compound & symmetry & system & theory & result \\
\hline
Mg₃BeSe₄ & I4̄2m, no. 121 & same cell size and shape as BeMg₃S₄ & GGA-PBEsol & computed direct gap E_g,dir 2.692 eV \\
Cd₃MgSe₂Te₂ & Amm2, no. 38 & - & r²SCAN & frequency of the lowest Γ-point optical mode (negative values denote imaginary frequencies) 32.46 cm⁻¹; mean phonon thermal conductivity κ_ph at a temperature of 300 K 4.117 W/m·K; κ_l,avg (300 K, no isotope scattering) 4.190 W/m·K \\
TiRhCu2Al8 & P422 & - & MS0 & computed VBM–CBM gap 0.00 eV \\
RhLa₂Ca₂ & P4/mmm, no. 123 & - & r²SCAN & e-ph resistivity at room temperature (I ∥ ab) 70.11 μΩ·cm; phonon-limited resistivity along the c axis at room temperature 67.89 μΩ·cm; λ 0.494; 300 K electron mean free path 3.978 nm \\